Interstitial F in ZrO2 (Pca21) was studied in DFT-HSE06 (remark: a lower state may be missing; a further charge may be stable; this method missed its lab check), where its q_min (lowest stable charge state) equals -1 e. As in an interstitial position in 3C-SiC (F-43m) was studied in r2SCAN with HSE06 band edges (remark: a lower state may be missing; a further charge may be stable), where its q_min (lowest stable charge state) equals 0.00 e. A substitutional Zr impurity at the Ge site in hexagonal GeO2 was studied in DD-RSH-CAM, where its q_min (lowest stable charge state) equals 0.00 e. Within DFT-HSE06, interstitial B in rhombohedral Sb2Te3 (R-3m) (remark: a lower state may be missing; this method missed its lab check) is found to have a q_min (lowest stable charge state) of 0.00 e. A substitutional Sb impurity at the Zn site in ZnTe (F-43m) was studied in DD-RSH-CAM (remark: a lower state may be missing; a further charge may be stable), where its q_min (lowest stable charge state) equals -3 e. Rh on B's site in h-BN (P63/mmc) was studied in DD-RSH-CAM, where its q_min (lowest stable charge state) equals -3 e. Ag on Hf's site in HfO2 (Pca21) was studied in DD-RSH-CAM, where its q_min (lowest stable charge state) equals -3 e. Within DFT-HSE06, Ru in an interstitial position in ferroelectric LiNbO3 (R3c) (remark: a lower state may be missing; a further charge may be stable; this method missed its lab check) is found to have a q_min (lowest stable charge state) of 0.00 e.